First-principles data

a-InGaZnO4 cooled at a rate of 270 × 10¹² K/s, 9 non-hydroxyl O atoms (those within 4 Å of the defect) at interstitial H (charge -1; as a hydroxyl; nearest metals Zn at 2.4 Å, Zn at 2.5 Å, Ga at 2.5 Å, Zn at 2.9 Å and Zn at 3.1 Å) by r²SCAN (remark: not checked against measurements; a learned potential made the glass; metals trap two of the electrons, and in HSE06 such forms are almost never as stable as charge +1; without the cell's charged background, about 0.2 eV higher per unit of positive charge) -> mean O 1s binding energy shift in the initial-state approximation, relative to the same atoms without the defect 0.14 eV